1. Nb6Au7 (R-3m): r2SCAN+rVV10 E_form 0.09 eV per atom